Simulation summary

| Compound | Symmetry | Method | V/N [Å³/atom] |
|---|---|---|---|
| MnPt₃Si₄Y₂ | P4̄m2 | HSE06 hybrid DFT | 16.5 |